First-principles data

amorphous indium gallium oxide with an atomic In:Ga ratio of 1:2, Ga atom (neighbours O at 1.83, 1.89, 1.90 and 1.91 Å; H at 1.74 Å; nearest metal In at 2.90 Å; 1.74 Å from the defect) at interstitial H (charge -1; as H on metal; nearest metals Ga at 1.7 Å, In at 1.9 Å, In at 2.4 Å, Ga at 2.9 Å and Ga at 3.4 Å); DFT-r2SCAN (remark: not checked against measurements; a learned potential made the glass; usually not the lowest form at this charge; without the cell's charged background, about 0.2 eV higher per unit of positive charge; with the core hole its sign may differ); initial-state Ga 1s core-level binding energy shift relative to the Ga average in the defect-free film -0.30 eV; Ga 1s BE shift (initial state only, same atom, defective minus pristine) -0.18 eV